Calculated properties

[r2SCAN+rVV10] freestanding Hf₀.₅Zr₀.₅O₂ membrane with (100) faces and 8 cation layers, derived from the tetragonal P42/nmc polymorph, indexed using lattice parameters 3.6, 3.6 and 5.2 Å, alternating planes of hafnium and zirconium, uptake of 2 H₂O per 37 Å² cell on each face (remark: not checked against measurements): layer-resolved ECoN averaged over both slab faces, cation layer 1 from the surface = 6.3, layer-resolved ECoN averaged over both slab faces, cation layer 2 from the surface = 7.1, layer-resolved ECoN averaged over both slab faces, cation layer 3 from the surface = 6.6, layer-resolved ECoN averaged over both slab faces, cation layer 4 from the surface = 6.7